Simulation summary

HSE06 gives LiAlCl4 (I-4) an E_f of -1.79 eV per atom.
SevenNet-l3i5+D3(BJ) (machine-learned potential) gives ScGaCO (R-3m) a lowest zone-center optical phonon frequency (negative if imaginary) of 107.1 cm⁻¹.